Calculated properties

transition-state theory on r2SCAN+rVV10 run on Cu2O(100) with 5.6 bridging OH/nm² (model of native copper oxide), butylphosphonic acid adsorbed, 1.43 nm² supercell, gas pressure 10 Pa (remark: not checked against measurements) finished: log10(equilibrium coverage) of the molecularly adsorbed species at 250 °C, as a fraction of sites and with reactions neglected = -1.0
transition-state theory on ωB97M-V//r2SCAN+rVV10 run on α-cristobalite SiO2(101) with 4.9 OCH3 per nm², butanethiol adsorbed, 1.63 nm² cell, gas at 10 Pa (remark: not checked against measurements) finished: log10(equilibrium coverage) of the molecularly adsorbed species at 250 °C, as a fraction of sites and with reactions neglected = -8.5
transition-state theory on optB88-vdW//r2SCAN+rVV10 run on bare (0001) face of ruthenium, tetrakis(tert-butoxo)hafnium adsorbed on a full inhibitor layer of bis(dimethylamino)dimethylsilane (bound by SiMe2(NMe2)2 → SiC6H17N2* + ½ H2; 1.9 per nm²), less one molecule per cell,, 1.57 nm² supercell, gas pressure 10 Pa (remark: not checked against measurements; with estimated vibrations) finished: log10(equilibrium coverage) of the molecularly adsorbed species at 250 °C, as a fraction of sites and with reactions neglected = -1.5
transition-state theory on ωB97M-V//r2SCAN+rVV10 run on amorphous HfO2 surface with an OH density of 6.7 nm⁻², HfCl4 adsorbed on a full inhibitor layer of hexanethiol (bound by HexSH + OH* → C6H13S* + H2O; 4.2 per nm²), less one molecule per cell,, 1.19 nm² supercell, gas pressure 10 Pa (remark: not checked against measurements; one patch of a glass that a learned potential made; with estimated vibrations) finished: log10(equilibrium coverage) of the molecularly adsorbed species at 250 °C, as a fraction of sites and with reactions neglected = 0.0
transition-state theory on rev-vdW-DF2//r2SCAN+rVV10 run on amorphous TiO2 surface with an OH density of 4.1 nm⁻², bis(ethylcyclopentadienyl)ruthenium adsorbed on a full inhibitor layer of acetylacetone (enol) (bound by Hacac + OH* → C5H7O2* + H2O; 2.0 per nm²), less one molecule per cell,, 1.46 nm² supercell, gas pressure 10 Pa (remark: not checked against measurements; one patch of a glass that a learned potential made; with estimated vibrations) finished: log10(equilibrium coverage) of the molecularly adsorbed species at 250 °C, as a fraction of sites and with reactions neglected = -6.9
transition-state theory on optB88-vdW//r2SCAN+rVV10 run on amorphous MoO3, OH coverage 4.1 nm⁻² (native MoOx model), MoO2Cl2 adsorbed on a full inhibitor layer of butanethiol (bound by BuSH + OH* → C4H9S* + H2O; 4.1 per nm²), 1.46 nm² supercell, gas pressure 10 Pa (remark: not checked against measurements; one patch of a glass that a learned potential made; with estimated vibrations) finished: log10(equilibrium coverage) of the molecularly adsorbed species at 400 °C, as a fraction of sites and with reactions neglected = -7.6
transition-state theory on rev-vdW-DF2//r2SCAN+rVV10 run on bare (110) face of molybdenum, bis(dimethylamino)dimethylsilane adsorbed, 1.12 nm² supercell, gas pressure 10 Pa (remark: this method missed its lab check on desorption; crowded by its periodic images) finished: log10(equilibrium coverage) of the molecularly adsorbed species at 250 °C, as a fraction of sites and with reactions neglected = -2.0
transition-state theory on r2SCAN+rVV10 run on bare Cu(111), H2O adsorbed on a full inhibitor layer of butylphosphonic acid (bound by BuPO3H2 → PC4H10O3* + ½ H2; 5.4 per nm²), 1.48 nm² cell, gas at 10 Pa (remark: this method missed its lab check on layers' densities and losses; includes a rearrangement of the surface) finished: log10(equilibrium coverage) of the molecularly adsorbed species at 250 °C, as a fraction of sites and with reactions neglected = -11.5
transition-state theory on HSE06-D3(BJ)//r2SCAN+rVV10 run on a-Si3N4 with 4.3 NH2/nm² and 4.3 NH/nm², tricarbonyl(trimethylenemethane)ruthenium adsorbed on a full inhibitor layer of pivalic acid (bound by tBuCOOH + NH2* → C5H9O2* + NH3; 3.4 per nm²), less one molecule per cell,, 1.16 nm² supercell, gas pressure 10 Pa (remark: not checked against measurements; one patch of a glass that a learned potential made; the slab has a lower form; with estimated vibrations) finished: log10(equilibrium coverage) of the molecularly adsorbed species at 250 °C, as a fraction of sites and with reactions neglected = -7.5
transition-state theory on rev-vdW-DF2//r2SCAN+rVV10 run on bare (110) face of tungsten, HfCl4 adsorbed on a full inhibitor layer of trichloro(propyl)silane (bound by Si(nPr)Cl3 → SiC3H7* + 3 Cl*; 1.3 per nm²), less one molecule per cell,, 1.48 nm² supercell, gas pressure 10 Pa (remark: not checked against measurements; with estimated vibrations) finished: log10(equilibrium coverage) of the molecularly adsorbed species at 250 °C, as a fraction of sites and with reactions neglected = 0.0
transition-state theory on rev-vdW-DF2//r2SCAN+rVV10 run on bare CoSi2(111), ending in a Si-Co-Si trilayer, H2 adsorbed, 1.10 nm² cell, gas at 10 Pa (remark: not checked against measurements) finished: log10(equilibrium coverage) of the molecularly adsorbed species at 250 °C, as a fraction of sites and with reactions neglected = -6.0
transition-state theory on optB88-vdW//r2SCAN+rVV10 run on model of the native oxide film on cobalt, wurtzite CoO(0001) with bridging OH at a surface density of 5.7 nm⁻², Mo(CO)6 adsorbed, 1.40 nm² supercell, gas pressure 10 Pa (remark: not checked against measurements; this method nearly closes the oxide's gap) finished: log10(equilibrium coverage) of the molecularly adsorbed species at 250 °C, as a fraction of sites and with reactions neglected = -7.7